Calculated properties

r²SCAN+rVV10//rev-vdW-DF2 predicts that the step Al(CH3)(ad) + H(ad) → CH4(ad) + Al(ad) on the Mo (321) facet (remark: this method puts whole depositions too far uphill) has a ΔE_rxn (species adsorbed separately) of 0.54 eV. optB88-vdW//rev-vdW-DF2 gives BH2F* → BHF* + H* on W(110) (remark: not checked against measurements) a ΔE_rxn (species adsorbed separately) of -0.33 eV. optB88-vdW//rev-vdW-DF2 predicts that MoO(OH)Cl(ad) → Mo(OH)Cl(ad) + O(ad) on β-Mo2N(001) (Mo/N-terminated) (remark: this method puts whole depositions too far uphill) has a ΔE_rxn (species adsorbed separately) of 0.61 eV. RPBE//rev-vdW-DF2 gives the reaction CH3C(C)OH* → CH2C(C)OH* + H* on Ir(211) (remark: not checked against measurements) a ΔE_rxn (species adsorbed separately) of -0.03 eV. rev-vdW-DF2 gives the reaction CH3OH* → CH2OH* + H* on Si-terminated hexagonal MoSi2(10-11) (remark: not checked against measurements; the surface itself rearranges) a ΔE_rxn (species adsorbed separately) of -0.20 eV. rev-vdW-DF2//r²SCAN+rVV10 predicts that the reaction N-[C2H6ClSi]* + HfCl4 → N-HfCl3* + [C2H6ClSi]Cl at a full inhibitor layer of dichlorodimethylsilane (bound by SiMe2Cl2 + H* → SiC2H6Cl* + HCl; 2.6 per nm²), less one molecule per cell, on a-Si3N4 with an areal density of 4.3 per nm² for NH2 and 4.3 per nm² for NH (1.16 nm² cell) (remark: not checked against measurements; its edge-sharing tetrahedra may be unusually reactive; one patch of a glass that a learned potential made; the slab has a lower form) has an overall reaction energy, separated reactants to separated products of 0.57 eV. RPBE//rev-vdW-DF2 predicts that the reaction cyclo[CCHCH2CH(O)CHCH]* → cyclo[CCHCHCH(O)CHCH]* + H* on Ru(10-15) (remark: not checked against measurements) has a ΔE_rxn (species adsorbed separately) of -0.58 eV. rev-vdW-DF2//r²SCAN+rVV10 gives the reaction [C2H3O2]* + RuCpEt(CO)2 → [C2H3O2]Ru(C5H5)Et(CO)* + CO (RuCpEt(CO)2 = dicarbonyl(cyclopentadienyl)(ethyl)ruthenium) at a full inhibitor layer of acetic acid (bound by AcOH + OH* → C2H3O2* + H2O; 0.7 per nm²) on methylated amorphous SiO2 (a model of SiOCH), with 2.8 Si-CH3 and 1.4 OH per nm² (1.45 nm² cell) (remark: not checked against measurements; one patch of a glass that a learned potential made; the slab may have a lower form) an adsorbed-product state energy with respect to the isolated reactants of 1.43 eV and an overall reaction energy, separated reactants to separated products of 1.64 eV. RPBE//rev-vdW-DF2 gives SiI(CH3)3(ads) → SiI(CH3)2(ads) + CH3(ads) on Cu(111) (remark: not checked against measurements; an adsorbate has partly split) a ΔE_rxn (species adsorbed separately) of 0.85 eV. ωB97M-V//r²SCAN+rVV10 predicts that the etch step *TiF2 + *O + HF(g) + HF(g) → *TiF2-F + *O-H + HF(g) (HF splitting its H-F bond over TiF2 and O, with a second HF as the proton's relay) on fluorinated rutile TiO2(110), with 5.2 terminal F and 5.2 bridging F per nm² (at a site where one Ti atom starts bonded to O at 1.86, O at 1.90, O at 1.90, O at 2.02, F at 1.97, F at 1.97 Å, 1.15 nm² cell) (remark: not checked against measurements; other bonds change too; sensitive to the slab's thickness; the surface is metastable, as it has a lower form) has an energy of the separated products relative to the separated reactants, at the most favourable site found of -1.05 eV. rev-vdW-DF2//r²SCAN+rVV10 gives the reaction N-H* + Ru(EtCp)2 → N-Ru(EtCp)* + EtCpH (Ru(EtCp)2 = bis(ethylcyclopentadienyl)ruthenium) on (3 NH2 + 1 NH3) per 4 top Al atoms on AlN(0001) (1.00 nm² cell) (remark: not checked against measurements; the gaseous product is hardly bound there; the polar slab has an unscreened field) an adsorbed-product state energy with respect to the isolated reactants of 2.70 eV. rev-vdW-DF2 predicts that the reaction AlClF2* → AlClF* + F* on Al-terminated γ-TiAl(110) (remark: this method puts whole depositions too far uphill) has a ΔE_rxn (species adsorbed separately) of 0.45 eV.